We ran DD-PBE0 on HSE06 geometries on a Pd substitutional on Ti in antiferrodistortive SrTiO3 (charge -1, spin 1/2, about C1 symmetry, nucleus: Sr with 12 O at 2.56 to 2.90 Å, 3.39 Å from the atom with the most spin) (remark: some of the distortion may be the host's own) and found that its Voronoi spin population of the atom is -0.001 electrons.